Computed values

## OH-terminated amorphous SiO2 (4.1 OH nm⁻²), those unreacted O-H bonds that were held in place (3 per cell) around the step O-H* + O-SiCl3* → (O)2SiCl2* + HCl (earlier: SiCl4 binds at O-H and loses Cl as HCl), cell covering 1.5 square nanometres
finite-field PBEsol results
remark: not checked against measurements; one small patch, and a learned potential made the glass; the product may have lower forms; each bond is taken as a local mode
post-reaction IR intensity summed over their stretching modes, with the field perpendicular to the surface: 99 km/mol